{"compound": "indium(III) phosphate(100) surface", "space_group": "I-4, no. 82", "system": "t_film = 7.8 Å", "method": "HSE", "calculated direct band gap [eV]": 5.233}
{"compound": "orthorhombic calcium tin oxide", "system": "Fe_{Sn}, substituted fraction x = 1/8", "method": "HSE", "calculated E_gap (HOMO-LUMO) [eV]": 1.383, "total spin moment m_s of the cell [μ_B]": 4, "maximum spin magnetic moment on a single atom [μ_B]": 3.524}
{"compound": "ordered Mg0.4Zn0.6S0.2Se0.8", "space_group": "Cm, no. 8", "method": "PET-OMat-S (machine-learned potential)", "V/N [A^3/atom]": 24.2}
{"compound": "MoSSe", "space_group": "R3m", "system": "sheet, 1 layer", "method": "HSE06+D3", "remark": "doubtful", "electron affinity (EA) [eV]": 4.24}
{"compound": "ordered In1.5Ga0.5B2As3Sb", "space_group": "P1, no. 1", "method": "r2SCAN+D3(BJ)", "electronic density of states near the Fermi level (within about 0.4 eV) [states/eV per atom]": 0.092}
{"compound": "Sr3Ga2P4", "space_group": "C2/c, no. 15", "system": "In_{Ga}, substituted fraction x = 1/8", "method": "GGA-PBEsol", "substitution energy E_sub [eV]": 0.42}
{"compound": "RbSbO2(001) surface", "space_group": "C2/c, no. 15", "system": "t_film = 7.0 Å", "method": "HSE", "electron affinity (EA) [eV]": 1.52}
{"compound": "ordered Cd0.5Zn1.5SnO4", "space_group": "R-3m, no. 166", "system": "neutral Sn_{Zn}, calculated in a cell of 28 atoms", "method": "r²SCAN", "average outward displacement of the defect's nearest neighbors [Å]": -0.043, "maximum change in position of a host atom [Å]": 0.111}
{"compound": "Ti4Al(100) surface", "space_group": "Imma, no. 74", "system": "t_film = 6.6 Å", "method": "r²SCAN", "mean nearest-neighbour (NN) spacing [Å]": 2.705, "slab thickness between the outermost nuclei [Å]": 4.580, "minimum interatomic distance [Å]": 2.634}
{"compound": "trigonal Fe3B7O13Cl boracite", "method": "r2SCAN+rVV10", "maximum spin magnetic moment on a single atom [μ_B]": 3.498}
{"compound": "InSbS", "space_group": "C2/m", "system": "sheet, 2 layers", "method": "optB86b-vdW", "electron affinity (EA) [eV]": 3.96}
{"compound": "Zr2TaGe2", "space_group": "P4/mbm, no. 127", "method": "GGA-PBEsol", "C33 [GPa]": 229.6, "C44 [GPa]": 120.3, "highest Γ-point phonon frequency of the simulation cell [cm⁻¹]": 289.6, "Poisson's ratio ν_H in the Hill approximation": 0.239, "polycrystalline longitudinal sound velocity [km/s]": 5.583, "polycrystalline shear wave velocity [km/s]": 3.269}
{"compound": "Co2AgAl", "space_group": "P-6m2, no. 187", "method": "GGA-PBEsol", "electronic density of states near the Fermi level (within about 0.2 eV) [states/eV per atom]": 1.192, "Fermi velocity averaged over the Fermi surface [10⁵ m/s]": 2.188, "spin polarisation of the electronic states near the Fermi level [%]": -51.35, "Hill-averaged shear modulus G_H [GPa]": 61.40, "Young's modulus E in the Hill approximation [GPa]": 160.7, "C11 [GPa]": 236.4}
{"compound": "MnP-type palladium monosilicide(110) surface", "system": "t_film = 5.8 Å", "method": "r2SCAN+SOC", "electronic density of states near the Fermi level (within about 0.2 eV) [states/eV per atom]": 0.413}
{"compound": "M'-type lutetium tantalate", "system": "Na_{Lu}, substituted fraction x = 1/4", "method": "HSE", "calculated width of the largest electronic gap close to E_F [eV]": 3.587, "calculated E_gap (HOMO-LUMO) [eV]": 0.000, "total spin moment m_s of the cell [μ_B]": 2, "maximum spin magnetic moment on a single atom [μ_B]": 0.453}
{"compound": "YTiGe(100) surface", "space_group": "I4/mmm, no. 139", "system": "t_film = 8.0 Å", "method": "HSE", "electronic density of states near the Fermi level (within about 0.2 eV) [states/eV per atom]": 0.331, "spin polarisation of the electronic states near the Fermi level [%]": 57.60, "maximum spin magnetic moment on a single atom [μ_B]": 1.618}
{"compound": "Sc4Ir2Au", "space_group": "R-3m", "system": "Cd substituting for Au, 1 in 4", "method": "AM05", "electronic density of states near the Fermi level (within about 0.4 eV) [states/eV per atom]": 0.627}
{"compound": "Al2BPAs2(11-20) surface", "space_group": "P3m1, no. 156", "system": "t_film = 5.6 Å", "method": "HSE", "calculated band gap [eV]": 0.84}
{"compound": "germanium carbide", "space_group": "P3m1, no. 156", "system": "B_{Ge} (site 5 of 5), substituted fraction x = 1/15", "method": "PET-OMAD-S+D3(BJ) (machine-learned potential)", "substitution energy E_sub [eV]": 0.86}
{"compound": "Ag3InSn2(010) surface", "space_group": "Cmcm, no. 63", "system": "t_film = 4.3 Å", "method": "GGA-PBEsol", "surface energy per unit area [J/m^2]": 0.78}
{"compound": "Nb5Ni(010) surface", "space_group": "Cmmm, no. 65", "system": "t_film = 13.2 Å", "method": "r2SCAN+rVV10", "WF [eV]": 4.66}
{"compound": "T′-lanthanum cuprate", "space_group": "I4/mmm, no. 139", "system": "Br_{O} (4-fold site), doped with 5% bromine", "method": "HSE12s", "electronic density of states near the Fermi level (within about 0.4 eV) [states/eV per atom]": 0.083}
{"compound": "LiFeO3", "space_group": "P1", "system": "Ru substituting for Fe (site 2 of 2), 1 in 6", "method": "HSE", "remark": "not the ground state; doubtful: it includes the strain energy of another functional's geometry", "substitution energy E_sub [eV]": 0.35}
{"compound": "ordered In0.5Ga0.5Se0.5Te0.5", "space_group": "P63mc, no. 186", "system": "2D slab, 3-layer", "method": "r2SCAN+D3(BJ)", "cleavage energy [J/m^2]": 0.28}